Computed values

DFT (r2SCAN) predicts that N$_{2}$ThTi (Pmmn) has a volume of 13 Å³ per atom.